Calculated properties

We ran r2SCAN+rVV10 on a free-standing ZrO2 slab (parent phase: polar orthorhombic Pca21, orientation: (011), cation layers: 8) (top and bottom surfaces each with 3 NH replacing oxygen per 38 Å² cell, polar direction c) (remark: the same calculation in HSE06 missed its lab check; it may have no barrier to the lower form; sensitive to the arrangement of H; only metastable; the k-mesh can miss a band edge) and found that its IP (bulk VBM, P⁺ surface) is 5.04 eV and its ionization energy from the bulk VBM at the negative polar surface is 6.06 eV.

When a free-standing HfO2 slab (parent phase: polar orthorhombic Pca21, orientation: (001), cation layers: 2) (polar along c, 2 O removed from each face per 26 Å² cell and 2 F added per O removed, polarity labels refer to the as-cut slab) is calculated with HSE06 on r2SCAN+rVV10 geometries (remark: not checked against measurements; the film left that phase as it relaxed, and what it became depends on the search; the k-mesh can miss a band edge), the ionization potential (IP) on the positive-polarization side is 8.65 eV, the E_vac − E_VBM at the negative polar surface is 8.65 eV, the electron affinity χ of the positively poled surface is 2.14 eV, the EA (negative polar face) is 2.13 eV and the calculated bandgap energy (counting any surface states) is 6.51 eV.

When a free-standing (111) film of 5 cation layers cut from polar orthorhombic (Pca21) Hf0.5Zr0.5O2 (polar axis c, Hf and Zr in alternate planes, with 1 × (O replaced by N on the positive face and O replaced by F on the negative face) per 45 Å² cell) is calculated with r2SCAN+rVV10 (remark: not checked against measurements; the k-mesh can miss a band edge), the ionization potential (IP) on the positive-polarization side is 6.71 eV, the E_vac − E_VBM at the negative polar surface is 6.97 eV, the electron affinity χ of the positively poled surface is 2.49 eV, the EA (negative polar face) is 2.75 eV and the calculated bandgap energy (counting any surface states) is 4.22 eV.